Crystal	Case	Functional	Remark	Result
H-passivated Si(100)-(2×1), each dimer atom bonded to one H	reaction Si-H* + BCl3 → Si-BCl2* + HCl (ligand exchange on a hydrogen-ended surface), 1.18 nm² cell	rev-vdW-DF2//r2SCAN+rVV10	not checked against measurements	energy of adsorption before reaction, with negative values for bound states -0.26 eV; energy change on going from the separated reactants to the separated products 0.53 eV; reaction energy to the adsorbed product state, referenced to the separated reactants, before desorption 0.37 eV; desorption energy of the gaseous product 0.16 eV
α-cristobalite SiO2(101) surface with a single-silanol density of 4.9 nm⁻²	reaction O-H* + Hf(NEtMe)4 → O-Hf(NEtMe)3* + HNEtMe (first ligand exchange), 1.63 nm² cell	rev-vdW-DF2//r2SCAN+rVV10	not checked against measurements	energy of adsorption before reaction, with negative values for bound states -1.13 eV; overall reaction energy at the best site found, separated reactants to separated products -1.83 eV